Simulation summary

CW3 (space group No. 62), biaxially strained by -1.6% in the (010) plane; r²SCAN; N(E) within ~0.4 eV of E_F 0.402 states/eV per atom; elastic strain energy 13.09 meV per atom; average in-plane normal stress (+ tensile, − compressive) -9.912 GPa
CdNiPd2 (space group No. 25), ferromagnetic (010) sheets with alternating magnetization; GGA-PBE (remark: doubtful); N(E) within ~0.4 eV of E_F 0.939 states/eV per atom
InGaNAs (space group Pm), +1% biaxial strain in the (001) plane; GGA-PBE; N(E) within ~0.4 eV of E_F 0.112 states/eV per atom; elastic strain energy 1.709 meV per atom; average in-plane normal stress (+ tensile, − compressive) 1.451 GPa
As2FeRbZr (space group No. 119), ferromagnetic (001) sheets with alternating magnetization; LDA; N(E) within ~0.4 eV of E_F 0.643 states/eV per atom; highest spin moment of any atom 2.666 Bohr magnetons